DFT results

| Formula | Space group | Case | measured | Functional | Remark | Ionization potential (IP) [eV] |
|---|---|---|---|---|---|---|
| Sb2TeSe2 | R-3m | (0001) surface, ending in Se over Sb, from the bulk band edges | - | DFT-HSE06 | - | 5.40 |
| Cu3VTe3S | R3m | (11-20) surface, ending in CuTe over CuVTeS, from the bulk band edges | - | DFT-HSE06 | - | 4.55 |
| orthorhombic Co4La2Ba2O11 | Pmmm, orthorhombic | (0 1 1) surface, terminated by a half layer of O over O, from the bulk band edges | - | DFT-r2SCAN | - | 4.91 |
| triclinic AgBiFe2O8 | P1, triclinic | (-1 1 2) surface, terminated by Ag over O, from the bulk band edges | - | DFT-HSE06 | - | 6.47 |
| tetragonal CdMgTe2 | I-42d, tetragonal | (0 0 1) surface, terminated by Mg (out of MgCd) over 2 Te, from the bulk band edges | - | DFT-HSE06 | - | 7.02 |
| Ir3Si7 | Im-3m | (111) surface, ending in half a plane of Si over Ir3Si3, from the bulk band edges | - | DFT-HSE06 | - | 4.87 |
| monoclinic Zr2PdAgF11 | C2/m, monoclinic | (1 1 -1) surface, terminated by F over F, from the bulk band edges | - | DFT-HSE06 | - | 8.64 |
| monoclinic PrSc3B4O12 | - | (0 0 1) surface, terminated by 2 O over Sc, from the bulk band edges | - | DFT-HSE06 | 4f levels left out | 7.99 |
| LaSeF | P63/mmc | (10-10) surface, ending in F (out of LaF) over La (out of LaF) and 2 Se, from the bulk band edges | - | DFT-HSE06 | - | 5.55 |
| KCu2(SO4)2(OH)2 | C2/m | (20-1) surface, ending in O over SO and H, from the bulk band edges | - | DFT-r2SCAN | - | 8.33 |
| orthorhombic Al4BaO7 | Pnma, orthorhombic | (1 0 0) surface, terminated by 2 O over BaAl2O, from the bulk band edges | - | DFT-HSE06 | - | 9.35 |
| monoclinic Na2CuV2O4F6·2H2O | P2_1/c, monoclinic | (2 1 -1) surface, terminated by O2F2 over OFH, from the bulk band edges | - | DFT-HSE06 | - | 8.30 |
| RbV3O8 | P21/m | (001) surface, ending in Rb over 2 O, from the bulk band edges | - | DFT-r2SCAN | - | 6.07 |
| tetragonal VTa9O25 | I-4, tetragonal | (1 0 0) surface, terminated by a half layer of O over TaO2, from the bulk band edges | - | DFT-HSE06 | - | 8.43 |
| orthorhombic GaCu2PrSr2O7 | Ima2, orthorhombic | (3 1 0) surface, terminated by Cu over Ga, from the bulk band edges | - | DFT-r2SCAN | 4f levels left out | 4.12 |
| cubic ScY3O6 | Ia-3, cubic | (1 1 0) surface, terminated by YO3 over 2 Y, from the bulk band edges | - | DFT-HSE06 | - | 5.50 |
| tetragonal GaInCuAgTe4 | I-4, tetragonal | (1 0 1) surface, terminated by Te over In, from the bulk band edges | - | DFT-HSE06 | - | 5.28 |
| La6OsI10 | P-1 | (010) surface, ending in I over I and LaI, from the bulk band edges | - | DFT-HSE06 | - | 4.30 |
| orthorhombic NbBiO4 | - | (1 0 0) surface, terminated by 2 O over NbO2, from the bulk band edges | - | DFT-HSE06 | - | 7.54 |
| monoclinic BiAsO4 | P2_1/c, monoclinic | (0 1 0) surface, terminated by a half layer of O over O, BiO, As, O, O, As, BiO, O, 2 O and O, from the bulk band edges | - | DFT-r2SCAN | - | 8.00 |
| CuAu-ordered Ga2SbAs | P-4m2, tetragonal | (0 0 1) surface, terminated by a half layer of Ga over As, from the bulk band edges | - | DFT-HSE06 | - | 4.75 |
| monoclinic SnHgAg2Te3S | Cm, monoclinic | (1 1 -1) surface, terminated by Te over Sn, from the bulk band edges | - | r2SCAN+rVV10 | - | 5.14 |
| hexagonal WSeS | P-6m2, hexagonal | (0001) surface, terminated by Se over W, from the bulk band edges | - | DFT-HSE06 | - | 5.31 |
| FeSi-type OsSi | P213 | (111) surface, ending in half a plane of Os over 3 Si, from the bulk band edges | - | DFT-HSE06 | - | 4.87 |
| hexagonal HgRb6Se4 | P6_3mc, hexagonal | (11-20) surface, terminated by Rb over RbSe, from the bulk band edges | - | DFT-HSE06 | - | 3.22 |
| CdS | R3m | (10-14) surface, ending in S over Cd, from the bulk band edges | CdS (phase not stated): ionisation energy 7.26 eV (photothreshold) | DFT-HSE06 | - | 6.33 |
| rhombohedral PtZnF6 | R-3, rhombohedral | (11-26) surface, terminated by 2 F (out of 3 F) over F (out of 3 F) and ZnPt, from the bulk band edges | - | DFT-HSE06 | - | 10.56 |
| monoclinic K3HoP2O8 | P2_1/m, monoclinic | (1 0 0) surface, terminated by a half layer of K over O, from the bulk band edges | - | DFT-r2SCAN | 4f levels left out | 4.56 |
| tetragonal PtK2Br4 | P4/mmm, tetragonal | (1 1 0) surface, terminated by a half layer of K over Br, from the bulk band edges | - | r2SCAN+rVV10 | - | 4.60 |
| Gd2MoO6 | C2/c | (010) surface, ending in 2 O over 2 O, 2 O and 3 Gd, from the bulk band edges | - | DFT-HSE06 | - | 7.69 |
| o-MgB12C2 | - | (0 1 1) surface, terminated by 2 B over Mg, from the bulk band edges | - | DFT-HSE06 | - | 5.75 |
| cubic perovskite HgCsF3 | Pm-3m, cubic | (1 1 0) surface, terminated by a half layer of F over CsHgF, from the bulk band edges | - | DFT-r2SCAN | - | 6.85 |